r2SCAN molecular dynamics predicts that the Si PKA in ordered Si0.5Ge0.5 (No. 216) (bonded to 4 Ge, 144-atom cell at 0 K, kicked along [1 1 0.17], 28° from pointing at a bonded neighbour, on a line that passes 0.5 Å from the Si atom 3.9 Å ahead) has a maximum displacement of the primary knock-on atom after a recoil of 42.8 eV of 7.28 Å.

HSE06 gives a complex of fluorine incorporated on the carbon sublattice and phosphorus incorporated on the silicon sublattice in 4H-SiC (4H polytype, charge +1, spin 1/2, on the hexagonal site of Si and the quasi-cubic site of C, about C1 symmetry, nucleus: Si with 4 C at 1.88 to 1.90 Å, 2.96 Å from the atom with the most spin) (remark: the isotropic part lacks core polarization) a ²⁹Si Fermi contact term of -24.8 MHz and an anisotropic part b of the silicon-29 hyperfine interaction (where A∥ = a + 2b) of -2.00 MHz.